Within r2SCAN+rVV10, cubic europium palladium boride EuPd$_3$B (space group Pm-3m) is found to have a density of 9.95 g/cc, a formation energy ΔE$_{cp}$ relative to the most competing phases of 138 meV atom⁻¹, a cohesive energy of 4.92 eV/atom and a N(E$_F$) of 1.05 per eV per atom.